At the rev-vdW-DF2 on r2SCAN+rVV10 geometries level, lone tantalum adatom on suspended monolayer 1H-WSe2 with one oxygen dopant replacing an Se atom of the upper face (remark: not checked against measurements; the highest hop lies on one face, not in the crossing; assumes that the spin changes freely; a lower state that displaces an atom of the sheet isn't counted) shows a barrier to cross the sheet from its most stable binding site of 2.74 eV. According to RPBE on r2SCAN+rVV10 geometries, one Zn atom on free-standing monolayer GaS with one S vacancy in the upper face (remark: not checked against measurements; a lower state that displaces an atom of the sheet isn't counted) has a barrier to cross the sheet from its most stable binding site of 1.08 eV. At the rev-vdW-DF2 on r2SCAN+rVV10 geometries level, lone Nb atom on a substrate-free pristine GaS single layer (remark: not checked against measurements; the top is a crossing of two electronic states; the highest hop lies on one face, not in the crossing; a lower state that displaces an atom of the sheet isn't counted) shows a barrier to cross the sheet from its most stable binding site of 2.16 eV. According to HSE06+rVV10 on r2SCAN+rVV10 geometries, one Zn atom on free-standing monolayer 1H-MoS2 with a 21.8° tilt boundary of pentagons and heptagons, with S-S bonds (remark: not checked against measurements; the saddle is unconfirmed) has a barrier to cross the sheet from its most stable binding site of 0.96 eV. According to r2SCAN+rVV10, Mo/GaSe monolayer with one upper-face Se monovacancy (one Mo atom, no substrate) (remark: not checked against measurements; the top is a crossing of two electronic states; leaving the opening costs more) has a barrier to cross the sheet from its most stable binding site of 4.12 eV. According to r2SCAN+rVV10, one Hf atom on free-standing pristine monolayer GaS (remark: not checked against measurements; the highest hop lies on one face, not in the crossing; a lower state that displaces an atom of the sheet isn't counted) has a barrier to cross the sheet from its most stable binding site of 1.69 eV. At the rev-vdW-DF2 on r2SCAN+rVV10 geometries level, one W atom on a free-standing octahedral (1T) PtS2 monolayer missing one S atom from the upper face and a nearest S atom from the lower face (remark: not checked against measurements; the empty opening is metastable; a lower state that displaces an atom of the sheet isn't counted) shows a barrier to cross the sheet from its most stable binding site of 0.42 eV. According to r2SCAN+rVV10, one Ta atom on a free-standing 1H-MoS2 monolayer with an S tetravacancy, two adjacent sites vacant in both the top and bottom faces (remark: not checked against measurements; leaving the opening costs more; a lower state that displaces an atom of the sheet isn't counted) has a barrier to cross the sheet from its most stable binding site of 1.91 eV. According to rev-vdW-DF2 on r2SCAN+rVV10 geometries, one V atom on a free-standing 1H-MoS2 monolayer with an S tetravacancy, two adjacent sites vacant in both the top and bottom faces (remark: not checked against measurements; assumes that the spin changes freely; leaving the opening costs more) has a barrier to cross the sheet from its most stable binding site of 1.78 eV. At the HSE06+rVV10 on r2SCAN+rVV10 geometries level, single rhenium adatom on suspended monolayer PtSe2 (1T polytype) without defects (remark: not checked against measurements; may not be converged) shows a barrier to cross the sheet from its most stable binding site of 1.33 eV. At the rev-vdW-DF2 on r2SCAN+rVV10 geometries level, single aluminum adatom on suspended monolayer PtSe2 (1T polytype) without defects (remark: not checked against measurements; may not be converged) shows a barrier to cross the sheet from its most stable binding site of 2.14 eV. According to r2SCAN+rVV10, single iron adatom on suspended monolayer PtS2 (1T polytype) without defects (remark: not checked against measurements; assumes that the spin changes freely) has a barrier to cross the sheet from its most stable binding site of 1.91 eV. According to r2SCAN+rVV10, Y adatom on free-standing graphene with a divacancy having 4 edge C atoms substituted by O (remark: not checked against measurements; leaving the opening costs more) has a barrier to cross the sheet from its most stable binding site of 1.75 eV. At the r2SCAN+rVV10 level, lone Pd atom on a substrate-free pristine InSe single layer (remark: not checked against measurements) shows a barrier to cross the sheet from its most stable binding site of 1.33 eV. At the RPBE on r2SCAN+rVV10 geometries level, Mo adatom on freestanding pristine 1H-WSe2 monolayer, biaxially stretched by 4% (remark: not checked against measurements; may not be converged; assumes that the spin changes freely) shows a barrier to cross the sheet from its most stable binding site of 2.43 eV. According to HSE06+rVV10 on r2SCAN+rVV10 geometries, single titanium adatom on suspended monolayer PtSe2 (1T polytype) without defects (remark: not checked against measurements; may not be converged) has a barrier to cross the sheet from its most stable binding site of 1.63 eV.